1. rutile GeO2 (P42/mnm) doped with Mo on 4.17% of the Ge sites (1.5×10²¹ cm⁻³), without spin-orbit coupling, periodic arrangement of neutral dopant atoms, undoped bulk r2SCAN cell dimensions: LAK on r²SCAN geometries (remark: not checked against measurements; one dopant per cell can't show mixed charge states) number of free carriers per dopant in the host's bands 0.00
2. zirconium-doped cubic-phase SrTiO3 (Pm-3m) (Zr on 3.7% of Ti sites, 6.2×10²⁰ Zr atoms per cm³), without spin-orbit coupling, periodic arrangement of neutral dopant atoms, undoped bulk r2SCAN cell dimensions: r2SCAN (remark: not checked against measurements; forms that distort the whole host were lower) number of free carriers per dopant in the host's bands 0.00
3. Ge-doped anatase TiO2 (I41/amd) with 6.25% of the Ti sites substituted (1.8×10²¹ cm⁻³), without spin-orbit coupling, periodic arrangement of neutral dopant atoms, undoped bulk r2SCAN cell dimensions: HSE06 on r²SCAN geometries (remark: not checked against measurements) number of free carriers per dopant in the host's bands 0.00, calculated band gap of the undoped host 3.605 eV, calculated gap between the doped cell's filled and empty bands (at the sampled k-points) 3.630 eV
4. SiGe (F-43m) at a substitutional Mn doping level of 7.3×10²⁰ cm⁻³ (Ge-site dopant fraction x = 3.12%), ordered alloy supercell, periodic charge-neutral doping, pristine r2SCAN lattice constants, SOC not included: HSE06 on r²SCAN geometries (remark: not checked against measurements; one dopant per cell can't show mixed charge states) number of free carriers per dopant in the host's bands 0.00
5. 2H-stacked MoTe2 (P63/mmc) in which zirconium substitutes for 4.17% of the molybdenum atoms (impurity density 5.4×10²⁰ cm⁻³), bulk layered host, neutral dopants in periodic supercell geometry, lattice held at undoped r2SCAN+rVV10 values, site sym. mm2, w/o SOC: TASK on r²SCAN+rVV10 geometries (remark: not checked against measurements; another form is close in energy, and other methods may prefer it; one dopant per cell can't show mixed charge states) number of free carriers per dopant in the host's bands 0.00
6. heavily C-doped InAlP2 (P-4m2) with 6.25% substitution on the In sublattice (6.8×10²⁰ cm⁻³), ordered alloy, neutral dopant supercell, cell not relaxed after doping (undoped r2SCAN lattice), m site, no spin-orbit: r2SCAN (remark: not checked against measurements; another form is close in energy, and other methods may prefer it; one dopant per cell can't show mixed charge states) number of free carriers per dopant in the host's bands 0.00
7. GaAs (F-43m) at a substitutional P doping level of 6.9×10²⁰ cm⁻³ (As-site dopant fraction x = 3.12%), without spin-orbit coupling, periodic arrangement of neutral dopant atoms, undoped bulk r2SCAN cell dimensions: HSE06 on r²SCAN geometries (remark: not checked against measurements) number of free carriers per dopant in the host's bands 0.00, calculated band gap of the undoped host 1.304 eV, calculated gap between the doped cell's filled and empty bands (at the sampled k-points) 1.313 eV
8. BP (F-43m) with O on 3.12% of the P sites (1.3×10²¹ cm⁻³), periodic array of neutral dopants, at the undoped r2SCAN lattice, site symmetry 3m, no spin-orbit coupling: LAK on r²SCAN geometries (remark: not checked against measurements; one dopant per cell can't show mixed charge states) number of free carriers per dopant in the host's bands 0.00
9. SiGe (F-43m) at a substitutional Pb doping level of 3.7×10²⁰ cm⁻³ (Ge-site dopant fraction x = 1.56%), ordered alloy supercell, periodic charge-neutral doping, pristine r2SCAN lattice constants, SOC not included: TASK on r²SCAN geometries (remark: not checked against measurements) number of free carriers per dopant in the host's bands 0.00
10. Cd-doped cubic BN (F-43m) with 1.56% of the B sites substituted (1.3×10²¹ cm⁻³), without spin-orbit coupling, periodic arrangement of neutral dopant atoms, undoped bulk r2SCAN cell dimensions: HSE06 on r²SCAN geometries (remark: not checked against measurements; one dopant per cell can't show mixed charge states) number of free carriers per dopant in the host's bands 0.00